First-principles data

1. HfO2 in Pca21, La on Hf's site next to a vacancy of O, charge 0, spin 1/2, on the O site with 3 Hf at a mean 2.10 Å, about C1 symmetry, nucleus: La with 7 O at 2.30 to 2.82 Å, part of the defect, 3.68 Å from the atom with the most spin: PBEsol on HSE06 geometries (remark: the electron may be partly the host's own) Voronoi spin population of the atom 0.199 electrons
2. 4H-silicon carbide, interstitial fluorine next to vanadium incorporated on the silicon sublattice, 4H polytype, charge -2, spin 1, on the hexagonal site of Si, about Cs symmetry, nucleus: F with 2 Si at 1.86 Å and 1 V at 1.92 Å, part of the defect, 1.92 Å from the atom with the most spin: PBEsol on HSE06 geometries Voronoi spin population of the atom 0.040 electrons